DFT results

[DFT (PBEsol)] AlGe2InSr (P3m1), Sn atom occupying an Al lattice site (Sn_Al), 1-in-9 replacement: energy of substitution = 0.3 eV
[HSE06 hybrid DFT] ZrGe2Si3N8 (Imm2), O substituting for N (next to 1 Ge and 3 Si), 1 in 16 (remark: doubtful: it includes the strain energy of another functional's geometry): energy of substitution = -0.7 eV